Computed values

formula; case; functional; remark; result
a-O60Al40; Ti interstitial (Ti_i), mean value for the sites sampled; r²SCAN; "the same calculation in HSE06 failed its lab check; a learned potential made the glass"; "(3+/2+) triple donor level above the valence band 2.18 eV; (2+/+) double donor level above the valence band 3.15 eV; (+/0) donor level above the valence band 3.77 eV"
a-(ZnO)0.5(HfO2)0.25(MgO)0.25; -; r2SCAN+rVV10; "a learned potential made the glass; this method failed its lab check; its conductivities tend to be low"; thermal conductivity (Allen-Feldman, 600 K) 0.913 W m-1 K-1
amorphous Ta65Zn35 oxide; -; r2SCAN+rVV10; a learned potential made the glass; "gravimetric density 7.244 g/cm3; Young's modulus 90.332 GPa; average number of nearest neighbors per cation 5.207; bond length (mean) 1.970 Å; E_form -2.685 eV atom⁻¹"
a-Al50N50; substitutional O on the N site (O_N), avg. over sites, EF = 0 at the VBM, O2 and N2 molecule references; HSE; "this method failed its lab check in oxides; a learned potential made the glass; the carrier often lies away from the defect"; "defect formation energy E_f in the 0 charge state -1.67 eV; defect formation energy E_f in the -1 charge state 1.15 eV"